Calculated properties

With r2SCAN+rVV10 on rescaled PBEsol geometries, we obtain for the close-packed B-type step (triangular microfacet) on the (111) surface of nickel disilicide (fluorite structure, unreconstructed, terrace ending in a whole Si-Ni-Si layer, one layer high, from the vicinal (553) surface with terraces 14.3 Å wide, third lowest-energy edge termination in PBEsol at midway chemical potentials, whose least coordinated atom is Si with 4 neighbours, with 1 more Si atom per period than the crystal and its terraces would have) (remark: this method missed its lab check) a ledge energy per edge period with μ at the mean of its pure-element bounds of 971 meV, an E_step per unit length (μ midway between the pure-element limits) of 255.5 meV/Å, a ledge energy per edge period in equilibrium with a pure nickel reservoir of 1243 meV and a ledge energy per edge period in equilibrium with a pure silicon reservoir of 700 meV.
With RPBE on rescaled r2SCAN geometries, we obtain for interstitial H in Pd2Si [P-62m] (most stable site, H taken from H2 gas) (remark: not checked against measurements) a heat of solution without zero-point correction of 0.79 eV and a zero-point-corrected dissolution energy (zero-point term from r²SCAN) of 0.80 eV.
Calculations on an ordered monolayer of the phosphonic acid C8H19O3P (R-PO(OH)2 → RPO3H* + ½ H2, R = octyl) on clean W(110) (surface density 3.54 molecules per nm², 1 in each cell) with rev-vdW-DF2 (remark: this kind of calculation missed its lab check) yield a d_SAM (top uncoated-surface atom to top adsorbate atom, excl. H) of 9.7 angstrom.
With ωB97M-V/SMD//B3LYP-D4, we obtain for the intermediate in the aqueous cleavage of the Si-N bond of Si(OH)3-NHSi(OH)3 (a cluster model of silicon nitride) by HF (3 further explicit waters, etchant at 1 mol/L, associative path; at this point: adduct) a bond order (Wiberg) of the Si–N linkage to the departing fragment of 0.41, a q_IAO(central Si) of 1.91 e, an IAO partial charge of the leaving nitrogen atom of -0.98 e and a Si-F Wiberg bond order (new bond) of 0.52.
With RPBE ΔSCF on r2SCAN+rVV10 geometries, we obtain for a surface Cu atom (bonded to 9 Cu, and to Si of the adsorbate; level with the adsorbate-free surface's top heavy atom) beside the adsorbed product of the step SiH4 → SiH3* + H* on clean Cu(111) (surface coverage 1.14 nm⁻²) (remark: its lab check passed, but had no case like this; the product may have lower forms) a Cu 2p3/2 core-electron binding energy (CEBE) from EF on a scale anchored to one measured line of 932.92 eV and a ΔEB(Cu 2p3/2) relative to the substrate line of 0.11 eV.
Calculations on the reactant complex of the gas-phase abstraction Ti(N(CH3)2)4 + H → Ti(CH3NCH2)(N(CH3)2)3 + H2 (multiplicity = 2) with PBE0-D3(BJ)//ωB97X-D3(BJ) (remark: not checked against measurements) yield an enthalpy change from the free reactants at 298 K of -25.9 kJ/mol.
With B3LYP-D4/C-PCM, we obtain for the first transition state in the aqueous cleavage of the Si-N bond of SiCl(OH)2-NHSiH3 (a cluster model of nitride with leftover Cl) by water (helped by H3PO4) (3 further explicit waters, etchant at 1 mol/L, associative path; at this point: Si-O forms) an internuclear distance of the scissile Si–N bond to the leaving group of 1.733 angstrom, an imaginary frequency (absolute value) of 128 cm^-1, an internuclear distance of the nascent Si–O bond of 2.312 angstrom and an angle θ between the incipient bond and the bond to the leaving group (LG) of 80 °.
Calculations on a Ga atom (bonded to 4 O; 2.65 Å from the defect) at interstitial H (charge +1; as a hydroxyl; nearest metals In at 2.5 Å, Ga at 2.7 Å, In at 2.7 Å, In at 2.8 Å and In at 3.1 Å) in a-In–Ga–Zn–O with cation ratio In:Ga:Zn = 2:1:1 with HSE06 on r2SCAN geometries (remark: such values missed their lab check; a learned potential made the glass) yield a quadrupole interaction constant C_Q of the ⁷¹Ga nucleus of -18.9 MHz.
Calculations on the reaction chain-C6* → 2 CCC* on Ru/Si-terminated CsCl-type RuSi(110) (chain-C6: a chain of bare carbon atoms) with harmonic transition-state theory on rev-vdW-DF2 (remark: this method missed its lab check on barriers) yield a log10 kf(200 °C) in s⁻¹ of -4.9, a log10 kf(300 °C) in s⁻¹ of -1.9, a log10 kf(400 °C) in s⁻¹ of 0.3 and a log₁₀(k_−1/s⁻¹), reverse step, per site with θ = 1 for each reacting adsorbate, T = 300 °C of 4.9.
Calculations on a Ga atom (bonded to 4 O; 3.21 Å from the defect) at interstitial H (charge -1; as H on metal; nearest metals Zn at 1.8 Å, In at 1.9 Å, Ga at 2.7 Å, In at 3.2 Å and Ga at 3.2 Å) in a-In–Ga–Zn–O with cation ratio In:Ga:Zn = 1:3:2 with r2SCAN meta-GGA (remark: not checked against measurements; a learned potential made the glass; usually not the lowest form at this charge; without the cell's charged background, about 0.2 eV higher per unit of positive charge; with the core hole its sign may differ) yield an initial-state Ga 1s binding energy relative to the average for gallium in the defect-free film of -0.08 eV and an initial-state Ga 1s core-level binding energy shift relative to the same atom in the defect-free structure of -0.21 eV.
Calculations on the B_{In} defect in bixbyite indium(III) oxide [Ia-3] (In site with C2 symmetry, neutral charge state, off-site B resembling an interstitial-vacancy pair) with PBEsol (partly with r2SCAN force constants) + T-matrix and Boltzmann transport (remark: the same calculation in r2SCAN missed its lab check; rough, as it's largely extrapolated to long waves) yield a kL (300 K, defect conc. 1e21 cm⁻³) of 4.31 W/(m K).
Calculations on the gas-phase reaction Ru(C2H4)(CO)4 → Ru(C2H4)(CO)3 + CO with PBE0-D3(BJ) yield a Ru-C bond length to the leaving ligand in the reactant of 1.934 angstrom, a total Wiberg-Mayer bond order to the dissociating ligand of 0.80, a relaxed bond stiffness (inverse compliance) of the bond being cleaved of 244 N/m, a net Bader charge on the leaving group in the reactant of -0.11 e and an electronic dissociation energy to unrelaxed fragments of 209 kJ/mol.
Calculations on near-interface oxygen vacancy in a-SiO2/a-InGaZnO4, structural model 2 (5.4 Å into the amorphous SiO2 from interface 1, total charge 0, reaction: Si-Si + H2 → Si-H + H-Si) with HISS (remark: one path at one site in one model; may include a change elsewhere in the stack; not checked against measurements) yield an IS energy referenced to the separated reactants, neutral site and gas-phase H2 of 0.32 eV, an ETS − E(site⁰) − E(H2, gas) of 2.71 eV and a relative energy of the final state (zero: separated neutral site and H2 gas molecule) of -0.21 eV.
With r2SCAN meta-GGA, we obtain for Mo self-diffusion along the coincidence interface of Mo(110) with N-terminated WC-type TaN(0001) (matched at 15:14 surface cells, rotated by 0.4°, TaN strained by 1.4% and -0.7%) (remark: this method missed its lab check; an idealized interface) an E_f(V_Mo) of 1.92 eV and a formation energy of the Mo self-interstitial atom (SIA) of 1.68 eV.
With r2SCAN+rVV10, we obtain for anatase TiO2 with 4 interstitial H and 1 Ti vacancy in 8 formula units (most stable of the configurations tested, unstressed) (remark: this method missed its lab check; these methods wrongly put other TiO2 phases below rutile) a relative energy (rutile = 0) of 14.5 meV per formula unit.
Calculations on the surface step MoF6* + Si* ⟶ MoF5* + SiF* on Mo3Si(110) terminated by Si with rev-vdW-DF2 (remark: this method missed its lab check) yield a transition-state energy relative to the separately adsorbed reactants of 0.73 eV.